{"formula": "vacuum-separated HfO2 (001) slab containing 6 cation planes and constructed from the antipolar orthorhombic structure (space group Pbca)", "case": "H2O adsorbed on both surfaces at 5 per 52 Å² each, indexed to lattice parameters 10.0, 5.2 and 5.0 Å", "xc": "r2SCAN+rVV10", "remark": "not checked against measurements", "average Bader charge on the cations of cation plane 1, counting inwards from the surface (mean of the two sides) [e]": 2.65, "average Bader charge on the cations of cation plane 2, counting inwards from the surface (mean of the two sides) [e]": 2.66, "average Bader charge on the cations of cation plane 3, counting inwards from the surface (mean of the two sides) [e]": 2.66}